Formula	Case	Functional	Remark	Result
TiO$_2$ in its rutile form	(101) film strained 25% of the way to the lattice of MoO2, space group P1, the ideal rutile cell's axes, single domain at 0 K and fixed strain	DFT (PBEsol)	the same calculation in r2SCAN+rVV10 missed its lab check; its symmetry isn't settled; undoped rutile TiO2 comes out much too soft	average static dielectric constant 352; out-of-plane static dielectric constant 445; zero-frequency relative permittivity along a 195; zero-frequency dielectric constant for E ∥ b 216; ε$_c$(0) 650
polar orthorhombic (Pca21) Hf$_{0.5}$Zr$_{0.5}$O$_2$ with Y on 3.12% of the cation sites and H on 1.56% of the anion sites	zero pressure, one Zr$_{16}$Hf$_{15}$YO$_{63}$H SQS	HSE06 hybrid DFT	-	one third of the trace of the static dielectric tensor at fixed strain 22.7; clamped static relative permittivity along a (long axis) 19.5; static dielectric constant along b at fixed strain 24.3; ε$_{33}$^S (static, polar axis c) 24.1
TiO$_2$/ZrO$_2$ superlattice (rutile phase, (100) stacking)	5 and 1 cation planes in turn, stress-free, space group P2, the ideal rutile cell's axes, single domain at 0 K and fixed strain	DFT-LDA	the same calculation in r2SCAN+rVV10 missed its lab check; the rutile cell can't hold a distortion that may lower it; functionals disagree on how polar it is; the cell is polar, so this may be a frozen ferroelectric's response; its symmetry isn't settled; undoped rutile TiO2 comes out much too soft	average static dielectric constant 3070; out-of-plane static relative permittivity 127; zero-frequency relative permittivity along a 127; zero-frequency dielectric constant for E ∥ b 158; ε$_c$(0) 8940
monoclinic HfO$_2$, space group P21/c, doped with strontium (3.12% of cation sites) and containing 1.56% compensating oxygen vacancies	film constrained in plane to the (111) net of the polar phase, biaxially strained by +2%, own lowest-energy orientation, alloy modeled by one Hf$_{31}$SrO$_{63}$ SQS	DFT-LDA	not checked against measurements	one third of the trace of the static dielectric tensor at fixed strain 18.4; out-of-plane static permittivity at fixed strain, long axis about 55° and twofold axis about 55° from the film normal, with the normal inside the obtuse monoclinic angle 19.4; mean high-frequency relative permittivity 5.08; smallest eigenvalue of the static ε$_r$ tensor at zero strain change 15.6; median principal value of the static relative permittivity tensor, constant strain 19.5; largest principal static ε$_r$ at constant strain 20.1
Ruddlesden-Popper Sr3Hf2O7	(001) film at 0% biaxial strain, space group Cmc21, the ideal Ruddlesden-Popper cell's axes a ≤ b, single domain at 0 K and fixed strain	DFT (PBEsol)	not checked against measurements	average static dielectric constant 25.0; out-of-plane static dielectric constant 17.7; zero-frequency relative permittivity along a 28.6; zero-frequency dielectric constant for E ∥ b 28.6; ε$_c$(0) 17.7
polar orthorhombic (Pca21) HfO$_2$ with Ta on 6.25% of the cation sites and N on 3.12% of the anion sites	zero pressure, one Hf$_{30}$Ta$_2$O$_{62}$N$_2$ SQS	HSE06 hybrid DFT	-	one third of the trace of the static dielectric tensor at fixed strain 21.8; clamped static relative permittivity along a (long axis) 18.8; static dielectric constant along b at fixed strain 23.4; ε$_{33}$^S (static, polar axis c) 23.1
P21/c ZrO$_2$ with 6.25% of the cations replaced by Sn	zero pressure, one Zr$_{30}$Sn$_2$O$_{64}$ SQS	r2SCAN+rVV10	-	one third of the trace of the static dielectric tensor at fixed strain 19.5; smallest eigenvalue of the static ε$_r$ tensor at zero strain change 16.0; median principal value of the static relative permittivity tensor, constant strain 20.5; largest principal static ε$_r$ at constant strain 22.2
scandium- and fluorine-doped tetragonal HfO$_2$ (space group P42/nmc) with Sc on 3.12% of the cation sites and F on 1.56% of the anion sites	zero pressure, one Hf$_{31}$ScO$_{63}$F SQS	HSE06 hybrid DFT	the same calculation in r2SCAN+rVV10 missed its lab check; the tetragonal cell is distorted, and is tetragonal only on average; linear only in small fields; functionals disagree widely	one third of the trace of the static dielectric tensor at fixed strain 27.2; smallest eigenvalue of the static ε$_r$ tensor at zero strain change 18.6; median principal value of the static relative permittivity tensor, constant strain 30.4; largest principal static ε$_r$ at constant strain 32.7
Zn-Mo co-doped m-ZrO$_2$ (P21/c), 3.12 cat% Zn and 3.12 cat% Mo	zero pressure, one Zr$_{30}$ZnMoO$_{64}$ SQS	DFT (PBEsol)	-	one third of the trace of the static dielectric tensor at fixed strain 21.7; smallest eigenvalue of the static ε$_r$ tensor at zero strain change 17.8; median principal value of the static relative permittivity tensor, constant strain 22.7; largest principal static ε$_r$ at constant strain 24.7
tetragonal (P42/nmc) ZrO2 with Y on 6.25% of the cation sites, compensating vacancies on 1.56% of the O sites and uncompensated vacancies on 1.56% of the O sites	stress-free, one quasi-random Zr30Y2O62 cell	r2SCAN+rVV10	this method missed its lab check	one third of the trace of the static dielectric tensor at fixed strain 38.9; smallest eigenvalue of the static ε$_r$ tensor at zero strain change 21.7; median principal value of the static relative permittivity tensor, constant strain 45.8; largest principal static ε$_r$ at constant strain 49.2
tetragonal (P42/nmc) ZrO2 with Lu on 6.25% of the cation sites and compensating vacancies on 1.56% of the O sites	clamped to the polar phase's (111) plane at -2% biaxial strain, in its own lowest orientation, one quasi-random Zr30Lu2O63 cell	DFT-LDA	the same calculation in r2SCAN+rVV10 missed its lab check	one third of the trace of the static dielectric tensor at fixed strain 35.5; clamped static out-of-plane κ for a fourfold axis about 55° to the film normal 42.7; smallest eigenvalue of the static ε$_r$ tensor at zero strain change 22.7; median principal value of the static relative permittivity tensor, constant strain 33.3; largest principal static ε$_r$ at constant strain 50.5
Sr-site-substituted SrTiO$_3$ in the perovskite structure (3 Ba per 4 f.u.)	stress-free Pm cell, most stable ordering found, pseudocubic frame with a ≤ b ≤ c, single-domain state at 0 K, strain held fixed	DFT-LDA	the same calculation in r2SCAN+rVV10 missed its lab check; a lower form of the perovskite cell exists; functionals disagree over twofold along one direction; the cell is polar, so this may be a frozen ferroelectric's response; omits the quantum motion that keeps real SrTiO3 non-polar	average static dielectric constant 157; zero-frequency relative permittivity along a 227; zero-frequency dielectric constant for E ∥ b 122; ε$_c$(0) 122